DFT results

LDA run on Cd₃Ag₂Hg₁₀Te₁₅ (C2), intermediate pair (remark: doubtful: it includes the strain energy of another functional's geometry) finished: E(pair) − E(isolated defects) = 0.131 eV
rSCAN run on AlSn7Te8 (I4/mmm), far pair (remark: doubtful: it includes the strain energy of another functional's geometry) finished: E(pair) − E(isolated defects) = 0.546 eV
PBE run on W₉Ga₂Si₁₆ (P1), near pair (remark: doubtful) finished: E(pair) − E(isolated defects) = 0.116 eV
MACE-MPA-0 (machine-learned potential) run on Ge₂AlSi₁₃ (P1), near pair finished: E(pair) − E(isolated defects) = 0.021 eV